Simulation summary

Within HSE, the lanthanum–silicon complex (La_Al–Si_Al) in sapphire (alumina) (most favourable atomic arrangement for each defect charge) (remark: the pair may not be bound; the supercell may bias an open shell's anisotropy; not checked against measurements) is found to have a CTL (+2/+1) referenced to the valence band edge, cell volume changed hydrostatically by -1.5% of 0.480 eV, a CTL (+2/+1) referenced to the valence band edge, cell volume changed hydrostatically by +1.5% of 0.535 eV, an ε(+2/+1) − E_VBM at -2% biaxial (001) strain of 0.517 eV, an ε(+2/+1) − E_VBM at +2% biaxial (001) strain of 0.309 eV, a Fermi level above E_V at which the stable charge state changes between +2 and +1, for the lowest-energy defect orientation at -1% strain under uniaxial stress along [100] of 0.530 eV and a Fermi level above E_V at which the stable charge state changes between +2 and +1, for the lowest-energy defect orientation at +1% strain under uniaxial stress along [100] of 0.502 eV.

aqueous-phase scission of the germanium–oxygen bond in Ge(OH)3-OGe(OH)3 (a molecular model for GeO2) by H3PO4 (explicit solvation by 2 further H2O, 1 mol dm⁻³ etchant, by an associative mechanism) was studied in PBE0-D3(BJ)/SMD//B3LYP-D4 (remark: this method missed its lab check), where its Gibbs energy ΔG of the post-reactive complex relative to the reactants at infinite separation (25 °C) equals 1.5 kJ/mol.

Within r2SCAN+rVV10, the band of the O-H stretch of hydrogen-bonded OH bonded to two Hf (the higher in wavenumber of 2 such; one mode per cell) at the reacting site after the step N-H* + HfCl4 → N-HfCl3* + HCl on aminated monoclinic HfO2(001) with 3.8 bridging NH2 and 3.8 bridging OH per square nanometre (supercell cross-section 1.1 nm²) (remark: the product may have lower forms) is found to have a bond length averaged over the stretching bonds of 1.003 Å, a Cartesian spring constant between the bonded atoms along the internuclear axis of 30.8 eV/Å² and a H···O H-bond distance of 1.66 Å.

Interstitial Mg in wurtzite ZnO [P63mc] (charge +2, no free-carrier scattering, averaged over directions) was studied in r2SCAN + T-matrix and Boltzmann transport (remark: this method missed its lab check on dopants that give free carriers; the defect's scattering is probably a little low; rough, as an atom is too loosely held to be harmonic), where its lattice heat conductivity for 1 × 10¹⁷ defects per cubic centimetre at 300 K equals 48.1 W/(m·K), its lattice component of the thermal conductivity at 300 K with 1 × 10¹⁸ defects per cm³ equals 47.6 W/(m·K), its lattice thermal conductivity κ_l (300 K, 1e19 defects/cm³) equals 43.4 W/(m·K), its k_ph (300 K, defect conc. 1e20 cm⁻³) equals 26.4 W/(m·K) and its κ_L at 300 K with 1 × 10²¹ defects/cm³ equals 7.51 W/(m·K).

Within GGA-PBEsol, Co (cobalt) [No. 194] (under isotropic tensile stress) is found to have an interatomic distance of the Co-Co neighbours stretched most by the load at an average linear strain of 0% of 2.439 Å, an interatomic distance of the Co-Co neighbours stretched most by the load at an average linear strain of 0.8% of 2.459 Å, an interatomic distance of the Co-Co neighbours stretched most by the load at an average linear strain of 2% of 2.488 Å, an interatomic distance of the Co-Co neighbours stretched most by the load at an average linear strain of 4% of 2.538 Å and an interatomic distance of the Co-Co neighbours stretched most by the load at an average linear strain of 6% of 2.588 Å.

Within HSE06-D3(BJ)//r2SCAN+rVV10, the reaction CuCl(py)* + H* (on O) → Cu vacancy holding 1 H + CuCl(py)(g) (py = pyridine) at a top Cu atom (originally bonded to 1 O) on (111)-oriented Cu2O with a clean surface (1.24 nm^2 surface supercell) (remark: not checked against measurements; its electronic state is in doubt) is found to have a desorption energy (E_des) of the etch product of 3.10 eV.

Within r2SCAN with semicore states, an O atom (bonded to 2 In and 1 Ga at 1.89 to 2.19 Å) in a-In-Ga-O (cation ratio In:Ga = 3:1) (non-defective cell, melt-quench realization 8) (remark: such values missed their lab check; a learned potential made the glass) is found to have a nuclear quadrupole coupling constant C_Q of ¹⁷O of 3.29 MHz.

A C atom (in C2HCoO2; bonded to O and Co; one of 2 alike) of the adsorbed product of the step Si-H* + CoCp(CO)2 → Si-Co(CO)2* + CpH on H–Si(100)(2×1) with one Si–H bond per dimer atom (at a coverage of 0.85/nm²) was studied in HSE06 ΔSCF on r2SCAN+rVV10 geometries (remark: not checked against measurements; the product may have lower forms; less sure, as electrons probably drifted into a level that the hole pulls down), where its core-level C 1s binding-energy shift (relative to C bonded to O and Co in gaseous CoCp(CO)2) equals -1.90 eV.

Within r2SCAN+rVV10, Rh(111) + 12.1 S/nm² (adsorbed on the bare surface) (0.75 nm^2 surface supercell) (remark: a rebuilt layer, which a real surface needn't reach; r2SCAN+rVV10's magnetism here may be an artefact) is found to have a Q_Bader (mean) of added S bound to 3 Rh of -0.25 e and a mean length of the S-Rh bonds formed by added S with Rh coordination number 3 of 2.251 Å.

a regular Si atom (as a self-trapping site) near the interface of SiO2 on Si3N4 (d = 5.4 Å from interface 1 into a-Si3N4, local coordination 4 × N) was studied in HSE (remark: one site in one model), where its net spin polarization N↑ − N↓ in charge state 0 equals 0.00 Bohr magnetons.

The reaction N-H* + N-B(NH2)2* → (N)2B(NH2)* + NH3 (condensation; following N-H* + BCl3 → N-BCl2* + HCl and then N-BCl2* + NH3 → N-BCl(NH2)* + HCl and then N-BCl(NH2)* + NH3 → N-B(NH2)2* + HCl; the grafted B is bonded to one NH of the surface) on β-Si3N4(0001) terminated with 6.0 NH2 and 6.0 NH groups per nm² (slab area 1.50 nm² per cell) was studied in r2SCAN+rVV10 (remark: not checked against measurements; a higher saddle may lie on the way; the saddle covers only part of the step), where its activation energy equals 1.60 eV and its reverse activation barrier E_a,r with respect to the adsorbed products equals 0.40 eV.

An antimony substitutional on yttrium in bixbyite yttrium oxide (Y site surrounded by 6 O atoms averaging 2.28 Å away, m_tot(q = -2) = 0 μB, m_tot(q = -3) = 1 μB) was studied in r²SCAN (remark: it has rearranged away from the named sites; one charge is never the lowest (negative U); one vibration describes it poorly; one charge would lose its carrier to a band; from an extrapolated curve; such barriers missed their lab check, and real ones can be far lower), where its Marcus activation energy for electron capture by the defect in charge state -2 equals 0.48 eV.